Calculated properties

When a self-trapped electron in Ca2BiGaO6 (space group P21/c) is calculated with r²SCAN (remark: no self-trapped carrier was found), the E_trap is 0.00 eV.
When a neutral P vacancy in γ-Zn3(PO4)2 (space group P21/c) (P-rich) is calculated with r²SCAN, the unrelaxed defect formation energy is 16.39 eV and the change in total magnetization is 1 μ_B.
When a (010) slab of orthorhombic iron(III) antimonate (FeSbO4) (space group #65) (outermost layer O, subsurface FeSbO2) is calculated with r2SCAN+U, the ESS − EV (filled surface states) is 0.15 eV and the direction-averaged surface stress (tensile positive) is 1.9 N/m.
We ran r2SCAN with HSE06 band edges on the O vacancy in monoclinic Ti3O3N2 (space group #8) (site 2a at 0.91 0 0.56, in equilibrium with the phases into which the crystal would decompose) (remark: further charges may be stable) and found that its formation energy in the +2 charge state with the Fermi level at the valence band maximum is -2.59 eV.